First-principles data

Crystal; Symmetry; Case; Method; Remark; Lattice parameter c [Å]
WTaCN; P3m1, #156; 1 + 1 superlattice; LDA; doubtful; 6.000